Computed values

crystal; system; method; remark; Bader charge on Hf [e]; total Bader charge of the ligands [e]; outward movement of the Hf atom [Å]; minimum Hf-surface bond length [Å]; number of surface bonds retained by the Hf atom
fluorinated monoclinic HfO2(-111), with 18.3 F per nm²; "top Hf atom (originally bonded to 6 F; already out on the surface, 6.3 Å from its lattice site) carrying 1 Me2amd (the surface has 1 F fewer; Me2amd = N,N'-dimethylacetamidinate), in a rebuilt form of the surface, 1.31 nm² cell"; r2SCAN+rVV10; "the surface has many rebuilt forms, and lower ones may exist; the surface is metastable, as it has a lower form"; 2.75; -0.42; -0.64; 2.14; 4